Computed values

Within r2SCAN, Ba6SnO8 (Fm-3m) (-1.5% biaxial strain in the (001) plane) (remark: doubtful: two programs disagree under PBEsol) is found to have a total energy per atom referenced to zero strain of 4.964 meV/atom.

CrS2 (Fmm2) (on the lattice of VS2) was studied in r2SCAN+D3(BJ), where its average distance from each atom to its closest neighbor equals 2.314 Å and its mean distance between the chromium site and the 6 closest atoms equals 2.317 Å.

Within r2SCAN, FeCo5Ga2 (I4/mmm, #139) is found to have an average DOS within approximately ±0.2 eV of the Fermi level of 0.527 states/eV per atom, a spin polarization around the Fermi energy of -40.06 % and a largest atomic spin magnetic moment of 3.010 μB.

Within SCAN, Ti2WMoS8 (Pmm2, #25) (remark: doubtful: it includes the strain energy of another functional's geometry) is found to have a heat of formation of -1.11 eV per atom.